| Compound | Symmetry | System | Method | Remark | Result |
|---|---|---|---|---|---|
| polar orthorhombic hafnium dioxide | Pca21 | lanthanum at the hafnium position adjacent to aluminum at the hafnium position | r2SCAN | the host may rearrange around Al_Hf–La_Hf(+1); the host may rearrange around Al_Hf–La_Hf(0) | transition level ε(+/0) measured from the VBM -0.25 eV |
| ordered BaSe0.25S0.75 | Cmmm | vanadium at the barium position, 4j site at (0, 0.25, 0.5) | r2SCAN+rVV10 with HSE06 band edges | - | free-to-bound emission linewidth at room temperature (hole capture in charge state 0) 0.53 eV |
| Mg2Sn2As3P | C2 | tin vacancy defect, under the most favorable growth conditions for the defect | r2SCAN+rVV10 with HSE06 band edges | further charges may be stable | formation energy with the Fermi level at midgap 2.13 eV |
| BaCa2(CO3)2F2 | Cmcm | O vacancy, site 16h at 0.2 0.16 0.13 | DD-RSH-CAM | - | transition level ε(2+/+) measured from the VBM 3.85 eV; transition level ε(2+/+) measured down from the CBM 6.08 eV; transition level ε(+/0) measured from the VBM 4.73 eV; transition level ε(+/0) measured down from the CBM 5.20 eV; transition level ε(0/-) measured from the VBM 7.85 eV; transition level ε(0/-) measured down from the CBM 2.09 eV |
| Cu2HgGeSeS3 | Cm | selenium vacancy defect | DD-RSH-CAM | - | transition level ε(0/-) measured from the VBM 1.25 eV; transition level ε(0/-) measured down from the CBM 0.01 eV |
| Sr3Al2Bi4(110) surface | C2/c | terminated by a half layer of Sr over Bi, from the bulk band edges | HSE06 | - | conduction band minimum below the vacuum level 2.39 eV |
| Cu3Sn | P63/mmc | Ge in dilute solid solution | r2SCAN | it replaces Sn; with a chemical potential of 0.0 eV for the replaced atom | solution energy relative to the elemental solute 0.13 eV |
| KCaF3 | Pnma | interstitial F | r2SCAN with HSE06 band edges | - | number of unpaired spins in charge state +1 0.00; number of unpaired spins in charge state 0 1; number of unpaired spins in charge state -1 0.00 |
| Na2CrO4·4H2O(001) surface | P21/c | terminated by a half layer of Na over H, O, O, H, NaOH, O2H2, OH, H, H, 2 O, Cr, Cr, 2 O, H, H, OH, O2H2, NaOH, H, O, O, H, 2 Na and H | r2SCAN | - | directionally averaged tensile surface stress 0.3 N/m |
| Ca2GeSiN4 | I-4 | carbon at the nitrogen position | DD-RSH-CAM | - | transition level ε(3+/2+) measured from the VBM 1.47 eV; transition level ε(3+/2+) measured down from the CBM 4.08 eV; transition level ε(0/-) measured from the VBM 2.32 eV; transition level ε(0/-) measured down from the CBM 3.24 eV |
| ZnIn2SnAs4(110) surface | I-42m | terminated by ZnSnAs2 over As, from the bulk band edges | HSE06 | - | IP 5.26 eV |
| Bi4GeTe7 | P-3m1 | (0001) surface, ending in Te over Bi, Te and Bi, from the bulk band edges | r2SCAN+rVV10 | - | conduction band minimum below the vacuum level 4.32 eV |
| FeS6F2(001) surface | P-1 | terminated by F over Fe and, on the other side, terminated by S over S and S | r2SCAN+rVV10 | - | average surface formation energy 0.27 J m⁻²; azimuthally averaged mean surface stress (tensile > 0) -0.2 N/m |
| thallous nitrate-III(011) surface | Pnma | terminated by O over N and O | r2SCAN | - | directionally averaged tensile surface stress 0.1 N/m |
| YSc5N6 | C2/m | neutral yttrium vacancy defect, in the yttrium-rich limit | r2SCAN | - | energy of formation 8.02 eV |
| ruthenium ditelluride | Pa-3 | oxygen at the tellurium position | r2SCAN with HSE06 band edges | further charges may be stable | zero-phonon energy for electron capture at a centre of charge +2 0.38 eV; relaxation energy for electron capture in charge state +2 0.21 eV; avg. phonon energy (e⁻ capture at q = +2) 27 meV; lower bound on the Huang–Rhys factor S for electron capture in charge state +2 7.6; classical barrier for nonradiative electron capture in the +2 charge state 0.04 eV |